Task: estimate the r2SCAN result for Ag4F3 (Amm2, no. 38).
Answer: interband ε2 (3 eV) 3.7 and interband ε2 (5 eV) 2.5

Q: What does r2SCAN give for HfZrCS (P-3m1)?
A: The interband ε2 (0.5 eV) is 46, the interband ε2 (0.75 eV) is 40, the interband ε2 (1 eV) is 36, the interband ε2 (1.25 eV) is 30, the interband ε2 (1.5 eV) is 24 and the interband ε2 (2 eV) is 10.

Q: What does r2SCAN+rVV10 give for La8SnBi4Te3 (R-3m)?
A: The interband ε2 (0.5 eV) is 4.1, the interband ε2 (0.75 eV) is 2.8, the interband ε2 (1 eV) is 7.5, the interband ε2 (1.25 eV) is 6.7, the interband ε2 (1.5 eV) is 6.8 and the interband ε2 (2 eV) is 8.7.

Task: estimate the r2SCAN+rVV10 result for La4CBi2 (I4/mmm).
Answer: interband ε2 (3 eV) 9.3 and interband ε2 (5 eV) 10

Task: estimate the r2SCAN result for Sc2Pd8Si (Immm, no. 71).
Answer: interband ε2 (0.5 eV) 66, interband ε2 (0.75 eV) 31, interband ε2 (1 eV) 24, interband ε2 (1.25 eV) 23, interband ε2 (1.5 eV) 19 and interband ε2 (2 eV) 21

Task: estimate the r2SCAN result for Ca2ZnGa6 (C2/m).
Answer: interband ε2 (0.5 eV) 69, interband ε2 (0.75 eV) 68, interband ε2 (1 eV) 53, interband ε2 (1.25 eV) 38, interband ε2 (1.5 eV) 34 and interband ε2 (2 eV) 27

Q: What does r2SCAN give for La7In (Fm-3m, no. 225)?
A: The interband ε2 (0.5 eV) is 156, the interband ε2 (0.75 eV) is 100, the interband ε2 (1 eV) is 78, the interband ε2 (1.25 eV) is 38, the interband ε2 (1.5 eV) is 28 and the interband ε2 (2 eV) is 23.

Task: estimate the r2SCAN result for Ti3Ru5P4 (Pm, no. 6).
Answer: interband ε2 (0.5 eV) 34, interband ε2 (0.75 eV) 34, interband ε2 (1 eV) 33, interband ε2 (1.25 eV) 31, interband ε2 (1.5 eV) 35 and interband ε2 (2 eV) 29

Q: What does r2SCAN give for Ca2Au3 (Immm, no. 71)?
A: The interband ε2 (0.5 eV) is 65, the interband ε2 (0.75 eV) is 34, the interband ε2 (1 eV) is 17, the interband ε2 (1.25 eV) is 11, the interband ε2 (1.5 eV) is 13 and the interband ε2 (2 eV) is 10.

Q: What does r2SCAN give for Ti3WNi2 (P4/mmm)?
A: The interband ε2 (0.5 eV) is 74, the interband ε2 (0.75 eV) is 47, the interband ε2 (1 eV) is 38, the interband ε2 (1.25 eV) is 32, the interband ε2 (1.5 eV) is 27 and the interband ε2 (2 eV) is 24.

Q: What does r2SCAN give for YCo2GeB (I4mm)?
A: The interband ε2 (0.5 eV) is 31, the interband ε2 (0.75 eV) is 20, the interband ε2 (1 eV) is 23, the interband ε2 (1.25 eV) is 24, the interband ε2 (1.5 eV) is 19 and the interband ε2 (2 eV) is 15.

Q: What does r2SCAN give for MgCu5 (C2/m, no. 12)?
A: The interband ε2 (3 eV) is 7.0 and the interband ε2 (5 eV) is 5.9.

Q: What does r2SCAN give for Y4PdZn3 (P4/mmm)?
A: The interband ε2 (3 eV) is 11 and the interband ε2 (5 eV) is 6.3.

Task: estimate the r2SCAN result for Mg2Pt5Ga (Pbam, no. 55).
Answer: interband ε2 (3 eV) 12 and interband ε2 (5 eV) 6.7

Q: What does r2SCAN give for PtAgSb (F-43m, no. 216)?
A: The interband ε2 (0.5 eV) is 16, the interband ε2 (0.75 eV) is 48, the interband ε2 (1 eV) is 29, the interband ε2 (1.25 eV) is 12, the interband ε2 (1.5 eV) is 6.6 and the interband ε2 (2 eV) is 3.2.

Task: estimate the r2SCAN result for Ti5Ru4Au (P4/mmm, no. 123).
Answer: interband ε2 (0.5 eV) 64, interband ε2 (0.75 eV) 35, interband ε2 (1 eV) 26, interband ε2 (1.25 eV) 28, interband ε2 (1.5 eV) 23 and interband ε2 (2 eV) 30